- Sc4Rh3Cu(110) slab (P4/mmm), film 4.5 angstroms in thickness: SevenNet-l3i5 (machine-learned potential) surface energy 1.1 J/m2